First-principles data

r2SCAN+U gives SrLa2Fe2O7 (space group I4/mmm) a magnitude of C_Q(La) of 80.5 MHz, a position of the highest-frequency peak in the lanthanum NQR spectrum of 17.3 MHz, a V_zz(Fe) of 4.50 ×10²¹ V/m² and a η_Q(Fe) of 0.00.
r2SCAN gives Ta3NbS6 (space group P6322) a m* of holes parallel to the (001) plane of 0.29 m_e and a m_h* (∥ c) of 0.13 m_e.